{"compound": "rhombohedral K3Au3Sb2", "space_group": "R-3m", "method": "r²SCAN", "shear modulus [GPa]": 10, "Young's modulus [GPa]": 26}
{"compound": "triclinic Ca32HfTi7N32", "space_group": "P1", "method": "r2SCANh", "density [g/cm³]": 3.28, "energy above competing phases [meV/atom]": 2}